We ran HSE06 on r2SCAN geometries on a Ga atom (bonded to 4 O; 2.60 Å from the defect) at interstitial H (charge +1; as a hydroxyl; nearest metals Zn at 2.5 Å, Ga at 2.6 Å, In at 2.6 Å, Zn at 2.9 Å and In at 3.1 Å) in a-InGaZnO4 (cooling rate 270 K/ps) (remark: such values missed their lab check; a learned potential made the glass; the sign means little, as η is near 1) and found that its ⁷¹Ga quadrupolar coupling constant C_Q is -22.3 MHz.
When a Ga atom (bonded to 4 O; 2.47 Å from the defect) at an O vacancy holding two H (charge +2; as one H on metal and a hydroxyl; the missing O was bonded to 2 Ga and 1 Zn; nearest metals Ga at 1.7 Å, Zn at 1.9 Å, Ga at 2.5 Å, Ga at 3.1 Å and In at 3.5 Å) in a-InGaZnO (In:Ga:Zn = 1:3:2) is calculated with HSE06 on r2SCAN geometries (remark: such values missed their lab check; a learned potential made the glass), the ⁷¹Ga quadrupolar coupling constant C_Q is 25.3 MHz.
We ran LAK on r2SCAN geometries on a Ga atom (bonded to 4 O; to 5 O without the defect; 3.02 Å from the defect) at an O vacancy holding one H (charge +1; as H on metal; the missing O was bonded to 3 Ga; nearest metals Ga at 1.7 Å, Ga at 1.8 Å, Ga at 2.4 Å, Ga at 3.0 Å and Ga at 3.1 Å) in amorphous Ga2O3 (remark: such values missed their lab check; a learned potential made the glass; includes a lasting rearrangement of the glass) and found that its ⁷¹Ga quadrupolar coupling constant C_Q is 22.5 MHz.
We ran HSE06 on r2SCAN geometries on a Ga atom (bonded to 4 O; 3.31 Å from the defect) at an O vacancy (charge 0; the missing O was bonded to 4 Ga; nearest metals Ga at 1.8 Å, Ga at 2.1 Å, Ga at 2.3 Å, Ga at 2.3 Å and Ga at 3.2 Å) in a-In-Ga-O (cation ratio In:Ga = 1:2) (remark: such values missed their lab check; a learned potential made the glass) and found that its ⁷¹Ga quadrupolar coupling constant C_Q is -7.9 MHz.
We ran LAK on r2SCAN geometries on a Ga atom (bonded to 5 O; 2.89 Å from the defect) at interstitial H (charge +1; as a hydroxyl; nearest metals Ga at 2.5 Å, Ga at 2.5 Å, In at 2.6 Å, Ga at 2.9 Å and Ga at 3.3 Å) in a-InGaZnO (In:Ga:Zn = 1:2:1) (remark: such values missed their lab check; a learned potential made the glass) and found that its ⁷¹Ga quadrupolar coupling constant C_Q is -33.1 MHz.
We ran LAK on r2SCAN geometries on a Ga atom (with a share of the trapped electrons; neighbours O at 1.82, 1.88 and 1.91 Å; nearest metal Zn at 2.57 Å; 1.77 Å from the defect) at an O vacancy (charge 0; the missing O was bonded to 2 Ga and 2 Zn; nearest metals Zn at 1.7 Å, Ga at 1.8 Å, Ga at 1.8 Å, Zn at 2.6 Å and Zn at 3.1 Å) in a-Ga-Zn-O (cation ratio Ga:Zn = 1:1) (remark: such values missed their lab check; a learned potential made the glass) and found that its ⁷¹Ga quadrupolar coupling constant C_Q is -11.3 MHz and its EFG asymmetry parameter η is 0.61.
We ran r2SCAN with semicore states on a Ga atom (bonded to 5 O at 1.86 to 2.00 Å) in a-InGaZnO (In:Ga:Zn = 1:1:2) (defect-free, quenched sample 3) (remark: such values missed their lab check; a learned potential made the glass; the sign means little, as η is near 1) and found that its ⁷¹Ga quadrupolar coupling constant C_Q is -19.6 MHz.